We ran DFT (PBEsol) on SiGe11 (P3m1) and found that its formation energy is 0.03 eV atom⁻¹.

We ran DFT (PBEsol) on hcp Zn (-1% uniaxial strain along [0001]) and found that its ⟨ε⊥⟩ is 0.124 %.